Computed values

GGA-PBEsol gives ordered Y-for-Al substitution (1 per 8 Al sites) in AlN (P6$_3$mc, hexagonal) (WZ structure, P3m1 Al$_7$YN$_8$ cell, charge state q = 0, (10$\bar{1}$0)[$\bar{1}$2$\bar{1}$0] shear loading, other σ$_{ij}$ = 0) (remark: not checked against measurements; earlier instabilities weren't tested) a theoretical shear strength at the first true-stress peak of 11.5 GPa, a γ$_{eng}$ at τ$_{peak}$ of 24.5 % and a change in ideal shear strength relative to the pure host of -31.7 %.
transition-state theory on ωB97M-V//r2SCAN+rVV10 with a CCSD(T) cluster correction predicts that the etch step (*O)SiF3 + HF(g) → *OH + SiF4(g) (HF breaking the last Si-O back bond; once the site has reacted with 1 HF) on α-quartz SiO2(0001) with 9.7 geminal silanols per nm² (1.44 nm² cell) (remark: r2SCAN+rVV10 missed its lab check on barriers; a higher saddle may lie on the way) has a log10 r (r in s⁻¹ per free site) from the gas phase at 1 Torr, 25 °C of -18.5, a log10 r (r in s⁻¹ per free site) from the gas phase at 1 Torr, 250 °C of -10.0, a log10 r (r in s⁻¹ per free site) from the gas phase at 1 Torr, 600 °C of -5.3, a log10 of the first-order rate constant in s⁻¹ for reaction of the adsorbed reactant at 25 °C of -15.0, a log10 of the first-order rate constant in s⁻¹ for reaction of the adsorbed reactant at 250 °C of -3.6 and a log10 of the first-order rate constant in s⁻¹ for reaction of the adsorbed reactant at 600 °C of 2.5.